[HISS] Ta2TiMoSi4 [No. 25], +0.5% uniaxial strain along [010]: calculated band gap = 0.0 eV